Calculated properties

ordered Hf0.5Ti0.5O2 (010) (P2_1/m, monoclinic), 7.3 Å thick film / LDA+U (remark: doubtful: it includes the strain energy of another functional's geometry) / surface formation energy: 0.97 J/m²
BaTa2O6 (Pbam), (100) surface, 6.1 Å film / PBE (remark: doubtful: it includes the strain energy of another functional's geometry) / surface formation energy: 0.79 J/m²
rutile-type silicon(IV) oxide (100), 10.6 Å thick film / PBE / surface formation energy: 0.98 J/m² [lab value: SiO2 (amorphous): mean surface energy = 0.259 J/m² (296 K, heat of solution)]
cubic gallium monophosphide (110), 5.8 Å thick film / r²SCAN (remark: doubtful: it includes the strain energy of another functional's geometry) / surface formation energy: 0.98 J/m² [lab value: surface energy = 0.94 J/m² ((110) face, fracture energy, fracture experiments)]
delta′-niobium(III) nitride (10-10) (P6_3/mmc, hexagonal), 5.1 Å thick film / PBEsol / surface formation energy: 2.49 J/m²
HgGeSb2 (R3m), (11-20) surface, 9.0 Å film / LDA / surface formation energy: 0.40 J/m²
HfZr2N3 (100) (P2_1/m, monoclinic), 16.8 Å thick film / PBE / surface formation energy: 2.48 J/m²
chromium tetraboride (CrB4) (Immm, orthorhombic), (110) facet, 7.3 Å thick film / SevenNet-l3i5 (machine-learned potential) / surface formation energy: 2.39 J/m²